Calculated properties

Crystal & Space group & System & Functional & Result \\
\hline
Nb4GaC3 & P63/mmc & (10-11) surface plane, outermost layer Nb, subsurface C (out of NbC), Ga (out of NbGa), Nb (out of NbGa), Nb, Nb, C, C, NbC, NbGa, C, Nb (out of NbGa) and Nb and, on the other side, outermost layer Ga (out of NbGa), subsurface Nb, Nb, C, NbC, Ga (out of NbGa), C, Nb (out of NbGa), Nb, Nb (out of NbC), Nb, C, C, C and NbC & DFT-r2SCAN & mean surface energy 2.31 J/m²; mean tensile surface stress averaged over directions 3.1 N/m \\
h-BN & P63/mmc & B on N's site next to interstitial H & DFT-HSE06 & binding energy (positive if they attract) (Fermi level at mid-gap) 2.29 eV; binding energy (positive if they attract) (Fermi level at the conduction band's bottom) -0.26 eV; binding energy (positive if they attract) (between neutral defects) 3.13 eV \\
chalcopyrite CuBSe2 & - & (102) surface plane, outermost layer Se, subsurface Cu2B2Se2 & DFT-r2SCAN & empty surface states below conduction bottom 0.76 eV; tensile surface stress averaged over directions 0.3 N/m \\
ScAuGe & P63mc & (0001) surface plane, outermost layer a half layer of Sc, subsurface Au & DFT-r2SCAN & work function 2.50 eV \\